crystal  case  method  distance from the Au atom to its nearest neighbour, Te (charge +1) [Å]
cubic cadmium(II) telluride  Au in an interstitial position (Auᵢ)  DD-RSH-CAM  2.77